Computed values

With DFT (r2SCAN), we obtain for MgCd3S3Se (Cm) a lattice constant a of 13.83 Å, a lattice constant b of 4.164 Å and a lattice constant c of 7.197 Å.
With SevenNet-0 (machine-learned potential), we obtain for Sn2SbTe4 (#43) a volume of 36 Å³/atom.
Calculations on the BaCrS2 (100) surface (#129) (4.5 Å film) with PBEsol+DMFT yield a largest lasting moment of a d shell in the paramagnet of 3.841 μB and a largest instantaneous moment of a d shell of 3.988 μB.
Calculations on N-site C (C(N)) in LaZrN2 (#166) (1 in 14) with DFT (LDA) yield a density of states within about 0.4 eV of the Fermi level of 0.275 states/eV per atom.
Calculations on the neutral In vacancy (V(In)) (site 2 of 4) in In4Ga3BP8 (#3) (32-atom cell) with DD-r²SCANH yield a computed widest gap near the Fermi level of 0.365 eV, a computed gap between filled and empty levels of 0.000 eV and a largest spin moment on one atom of 0.211 μB.
Calculations on In2Au2Sn (#11) with DFT (PBEsol) (remark: without LO-TO splitting) yield a highest zone-center phonon frequency of 166 cm-1.
Calculations on the neutral Ga vacancy (V(Ga)) (next to 3 N and 1 P) in Ga6N2P3As (#156) (48-atom cell) with DFT (r2SCAN) yield a mean outward shift of the defect site's first shell of neighbours of 0.217 Å and a largest shift of a host atom of 0.407 Å.
Calculations on the Rb2ZnAsH (100) surface (#11) (13.4 Å film) with HSE12s yield an ionization energy of 2.6 eV.
With HSE03, we obtain for the (10-10) surface of Pd6Ge2Sb (P-62m) (18.5 Å film) a computed band gap of 0.0 eV.
Calculations on the Nb3WCN3 (11-20) surface (#156) (4.4 Å film) with DFT (r2SCAN) yield a mean distance to the nearest neighbour of 2.092 Å, a distance between the film's outermost nuclei of 2.856 Å and a shortest distance between two atoms of 2.030 Å.
With HISS, we obtain for the (11-20) surface of Zr2TaMoC4 (R3m) (6.4 Å film) a computed band gap of 0.0 eV.
With r²SCAN+SOC, we obtain for the (100) surface of RhPt2B (Pmmn) (5.6 Å film) (remark: doubtful: the cells may differ in a second way, such as a distortion that only some of them made, so their differences needn't come from the stated change) a work function of 5.3 eV.